Computed values

Within DFT (PBEsol), V$_{\mathrm{Zn}}$-mediated Ti$_{\mathrm{Zn}}$ diffusion in zincblende ZnS [F$\bar{4}$3m, cubic] (path: the lowest for long-range travel, charge 0) (remark: a rival form or path lies close; not checked against measurements) is found to have a pressure derivative of the migration barrier, dE_m/dP of 3.2 Å^3, a minimum ∂E$_m$/∂ε$_{biax}$ over orientations, (001) plane, tensile strain positive of -39 meV/%, a strain derivative of the migration barrier for biaxial strain in the (001) plane (tensile positive), maximum over orientations of 41 meV/%, a (∂E$_m$/∂ε)_min over orientations, uniaxial stress along [110], tension positive of -22 meV/% and an upper limit over orientations of the slope of hopping barrier versus tensile strain, uniaxial loading along [110] of 44 meV/%.